Ag₂CdS₄Ti (#31) / hybrid DFT (HSE06) / highest vibration at Γ, without the longitudinal shift, in HSE06: 428 cm⁻¹ / strength of the strongest infrared line in HSE06: 888 km/mol per formula unit / strength per volume of all the infrared lines in HSE06: 15.84 km/mol per Å³ / share of the strongest infrared line in the strength of all, in HSE06: 30 %
Bi₂La₂O₃Ti₂ (#139), double counting: following, kelvin: 600 / r²SCAN+DMFT at 600 K / magnetic ions' share of the states at the poorer edge of the gap by DMFT, taken as 0 if there is no gap or a wide band sets it: 0.00 %